Simulation summary

Calculations on gaseous [(CuH)2]⁻ (doublet, anion of: copper monohydride dimer) with ωB97X-D3(BJ) yield a zero-point energy of 0.333 eV.

With ωB97X-D3(BJ), we obtain for gaseous Ni(MeCp)2⁺ (doublet, cation of: bis(methylcyclopentadienyl)nickel) a zero-point energy of 6.144 eV.